compound; space group; system; theory; remark; result
Hf2SnSiO8; I-4m2; +3% biaxial strain in the (001) plane; DFT-LDA; -; "reciprocal of the direction-averaged inverse hole effective mass 2.843 mₑ; energy difference ΔE with respect to the unstrained lattice 23.55 meV atom⁻¹; average of the two in-plane principal stresses (tension taken as positive) 10.18 GPa"
rhombohedral ordered LiTa₀.₅Nb₀.₅O₃; R3̄; -; DFT (PBE); -; "reciprocal of the direction-averaged inverse hole effective mass 1.794 mₑ; Hill-averaged shear modulus GH 98.12 GPa; Young's modulus (Voigt–Reuss–Hill average) 239.2 GPa; C11 262.6 GPa; C12 49.03 GPa"
HfTiO4; Pmn21; +1.12% shear strain between [001] and [010]; DFT (PBE); doubtful; reciprocal of the direction-averaged inverse hole effective mass 4.073 mₑ
rhombohedral Li₂BiNbO₆; R3; -1% biaxial strain in the (0001) plane; DFT (PBEsol); doubtful; reciprocal of the direction-averaged inverse hole effective mass 2.545 mₑ
beta-ZrNI; -; -0.5% biaxial strain in the (0001) plane; rev-vdW-DF2; -; "reciprocal of the direction-averaged inverse hole effective mass 0.630 mₑ; energy difference ΔE with respect to the unstrained lattice 0.703 meV atom⁻¹; average of the two in-plane principal stresses (tension taken as positive) -1.069 GPa"
cubic ordered Ni₂Si₀.₅Ge₀.₅O₄; F4̄3m; -3% biaxial strain in the (001) plane; DFT (PBE); -; "reciprocal of the direction-averaged inverse hole effective mass 1.888 mₑ; highest spin magnetic moment among all atomic sites 1.557 Bohr magnetons; energy difference ΔE with respect to the unstrained lattice 19.42 meV atom⁻¹; average of the two in-plane principal stresses (tension taken as positive) -10.62 GPa"
orthorhombic Sr₂SnS₄; Ama2; -2.4% biaxial strain in the (010) plane; DFT (PBEsol); -; "reciprocal of the direction-averaged inverse hole effective mass 0.632 mₑ; energy difference ΔE with respect to the unstrained lattice 8.847 meV atom⁻¹; average of the two in-plane principal stresses (tension taken as positive) -2.275 GPa"
Pb3ZrHfSnO9; Pm; +1% uniaxial strain along [100], other dimensions held; DFT (PBEsol); -; "reciprocal of the direction-averaged inverse hole effective mass 0.772 mₑ; energy difference ΔE with respect to the unstrained lattice 0.669 meV atom⁻¹; uniaxial normal stress (compression negative) 1.934 GPa"
As4Se4BrClI2; -; sheet; DFT (PBEsol); -; reciprocal of the direction-averaged inverse hole effective mass 0.969 mₑ
cubic NaSbF₆; Fm3̄m; +1.6% uniaxial strain along [110], other dimensions held; DFT (PBE); doubtful; reciprocal of the direction-averaged inverse hole effective mass 5.504 mₑ
Mg2CdZnO4; Pm; +0.8% biaxial strain in the (001) plane; AM05; -; "reciprocal of the direction-averaged inverse hole effective mass 0.834 mₑ; energy difference ΔE with respect to the unstrained lattice 0.709 meV atom⁻¹; average of the two in-plane principal stresses (tension taken as positive) 1.147 GPa"
MgZn2O3; Cm; +2.4% biaxial strain in the (100) plane; r2SCAN meta-GGA; -; "reciprocal of the direction-averaged inverse hole effective mass 0.819 mₑ; energy difference ΔE with respect to the unstrained lattice 8.068 meV atom⁻¹; average of the two in-plane principal stresses (tension taken as positive) 4.617 GPa"
rhombohedral YLuO₃; R3̄c; -; DFT (PBE); -; reciprocal of the direction-averaged inverse hole effective mass 0.846 mₑ
GaBCO; -; freestanding sheet; GLLB-SC; -; reciprocal of the direction-averaged inverse hole effective mass 0.395 mₑ
2H-CuGaO2; P63/mmc; -; RPBE; doubtful; reciprocal of the direction-averaged inverse hole effective mass 3.275 mₑ
tetragonal BaSnO₂; P4/nmm; on the lattice of PbSnO2; rev-vdW-DF2; -; "reciprocal of the direction-averaged inverse hole effective mass 0.720 mₑ; C11 73.02 GPa; C12 76.64 GPa; C13 33.01 GPa; C33 29.68 GPa"